First-principles data

Task: estimate the HSE06 hybrid DFT result for the neutral Au vacancy in Sr2Ca2Au intermetallic (#12) (30-atom supercell).
Answer: density of states within about 0.4 eV of the Fermi level 0.853 states/eV per atom

Q: What does GGA-PBEsol give for zirconium rhodium arsenide (ZrRhAs) (#216)?
A: The lowest optical phonon at the zone centre (negative if imaginary) is 196.1 cm⁻¹.

Q: What does HLE17 give for Hg substituting for In (site 2 of 2) in NaScIn2Cl6 (R3) (1 in 8)?
A: The net spin moment of the cell is 1 μB and the largest spin moment on one atom is 0.483 μB.

Q: What does TM give for an Al dopant on a Ge site in magnesium copper germanide (Mg2Cu3Ge) (#166) (1 in every 4 substituted) (remark: doubtful: it includes the strain energy of another functional's geometry)?
A: The substitution energy is -0.14 eV.

Task: estimate the MACE-MPA-0 (machine-learned potential) result for titanium rhodium silicide (TiRh2Si) (#139).
Answer: bulk modulus 222 GPa

Task: estimate the PBEsol+SOC result for gadolinium yttrium scandium oxide (Gd3YSc4O12) (#6).
Answer: net moment 1.04 μB per atom

Task: estimate the DFT-LDA result for the (11-20) surface of Ba3Au (R-3m) (6.9 Å film).
Answer: density of states within about 0.2 eV of the Fermi level 0.759 states/eV per atom

Task: estimate the HSE06 hybrid DFT result for a Ce dopant on a Ba site in barium lanthanum tantalum oxide (Ba2LaTaO6) (#148) (25% Ce-doped).
Answer: computed widest gap near the Fermi level 2.310 eV, computed gap between filled and empty levels 0.453 eV, net spin moment of the cell 2 μB and largest spin moment on one atom 1.133 μB

Q: What does HSE06 hybrid DFT give for the neutral O vacancy in CoNaK2N6O12 (#202) (44-atom supercell)?
A: The computed widest gap near the Fermi level is 2.723 eV and the computed gap between filled and empty levels is 2.723 eV.

Task: estimate the HSE06 hybrid DFT result for a (11-20) slab of lanthanum iron silicide (LaFe2Si) (#166) (6.1 Å thick film).
Answer: net moment 1.32 μB per atom

Q: What does HISS give for a (010) slab of discandium trisulfide (Sc2S3) (#70) (10.3 Å thick film)?
A: The ionization potential is 6.53 eV.

Task: estimate the r²SCAN+SOC result for Sn substituting for Si in Be2Si2P3As (C2) (1 in 16).
Answer: computed widest gap near the Fermi level 1.217 eV and computed gap between filled and empty levels 1.217 eV